Formula; Space group; Functional; Result
In5P4As; I-4m2; GFN1-xTB (tight binding); "stiffness matrix element C44 28.74 GPa; Poisson's ratio (Voigt–Reuss–Hill average) 0.341; empirically estimated Vickers hardness 3.454 GPa; longitudinal wave speed c_L in a polycrystal 4.460 km/s; transverse sound velocity v_t of the polycrystalline aggregate 2.189 km/s; θ_D from elastic constants 244.3 K"
RbKZnO2; I4mm; PET-MAD-S 1.6 (machine-learned potential); "stiffness matrix element C44 3.81 GPa; Poisson's ratio (Voigt–Reuss–Hill average) 0.363; longitudinal wave speed c_L in a polycrystal 3.659 km/s; transverse sound velocity v_t of the polycrystalline aggregate 1.695 km/s; θ_D from elastic constants 204.8 K"